Computed values

## TaSn2S4Se2 [P-3m1]
LDA results
density of states within about 0.4 eV of the Fermi level: 0.259 states/eV per atom

## LiO2Cl, S incorporated on the Cl sublattice (SCl) in a sheet, site fraction 1/8
r²SCAN results
remark: doubtful: two programs disagree under PBEsol
largest spin moment on one atom: 0.357 μB